Calculated properties

Crystal & Symmetry & Case & Functional & DOS near E$_{F}$ (about ±0.2 eV) [states/eV per atom] & Total energy per atom referenced to zero strain [meV atom⁻¹] & ⟨σ$_{∥}$⟩ (tension positive) [GPa] \\
\hline
MoB3 & R-3m & +1.6% biaxial strain in the (0001) plane & HSE12s & 0.098 & 8.996 & 9.905 \\